{"compound": "partially F-terminated AlN(0001) (three F to every four top Al atoms)", "system": "Cl atom (in AlCl2; bonded to Al, and to Al of the surface) of reacted AlCl3 (split into AlCl2 (on Al and F) and Cl (on Al)), adsorbed at an areal density of 1.00/nm²", "method": "r2SCAN+rVV10", "remark": "the slab has an unscreened polarization field; other products may be lower", "bond distance R(Cl–Al) [angstrom]": 2.20, "Cl–Al(surf) bond length [angstrom]": 2.30, "perpendicular height above the outermost heavy atom of the adsorbate-free substrate [angstrom]": 0.5}
{"compound": "bare NiAl(110)", "system": "Cl atom (bonded to Al and 2 Ni of the surface) of reacted SnCl4 (split into Cl3Sn (on Al and Ni) and Cl (on Al and Ni)), coverage 1.08 per nm²", "method": "r2SCAN+rVV10", "remark": "other products may be lower", "Cl–Al(surf) bond length [angstrom]": 2.27, "closest Cl–Ni contact distance to the surface [angstrom]": 2.38, "longest Cl–Ni(surf) bond length [angstrom]": 2.55, "perpendicular height above the outermost heavy atom of the adsorbate-free substrate [angstrom]": 1.7}
{"compound": "Si(100)-(2×1), with one OH and one H on each dimer, and every OH on the same side of the row", "system": "Cl atom (in AlCl; bonded to Al) of the adsorbed product of the step O-H* + O-AlCl2* → (O)2AlCl* + HCl (earlier: AlCl3 monomer binds at O-H and loses Cl as HCl), coverage 0.85 per nm²", "method": "r2SCAN+rVV10", "remark": "the product may have lower forms", "bond distance R(Cl–Al) [angstrom]": 2.07, "perpendicular height above the outermost heavy atom of the adsorbate-free substrate [angstrom]": 2.5}
{"compound": "RuAl(110) (clean surface)", "system": "Cl atom (bonded to Al and 2 Ru of the surface; one of 2 alike) of reacted PCl3 (split into P (on Al and Ru) and 3 × Cl (on Al and Ru)), adsorbed at an areal density of 1.00/nm²", "method": "r2SCAN+rVV10", "remark": "other products may be lower", "Cl–Al(surf) bond length [angstrom]": 2.39, "closest Cl–Ru contact distance to the surface [angstrom]": 2.48, "longest Cl–Ru(surf) bond length [angstrom]": 2.51, "perpendicular height above the outermost heavy atom of the adsorbate-free substrate [angstrom]": 1.9}
{"compound": "hydroxylated α-Al2O3(0001), with 15.3 bridging OH per nm²", "system": "Cl atom (bonded to Al; accepting 2 H bonds from O; one of 3 alike) of intact adsorbed AlCl3, coverage 0.73 per nm²", "method": "r2SCAN+rVV10", "bond distance R(Cl–Al) [angstrom]": 2.14, "length of the shortest hydrogen bond accepted from O (H to acceptor) [angstrom]": 2.37, "perpendicular height above the outermost heavy atom of the adsorbate-free substrate [angstrom]": 2.8}
{"compound": "clean a-InGaZnO4 slab", "system": "Cl atom (bonded to Al) of intact adsorbed AlCl3, adsorbed at an areal density of 0.86/nm²", "method": "r2SCAN+rVV10", "remark": "one small patch, and a learned potential made the glass", "bond distance R(Cl–Al) [angstrom]": 2.16, "perpendicular height above the outermost heavy atom of the adsorbate-free substrate [angstrom]": 0.9}